DFT results

NbIr<sub>5</sub>Sn<sub>2</sub> (#65), no spin
functional: r2SCAN meta-GGA
energy of formation: -0.24 eV/atom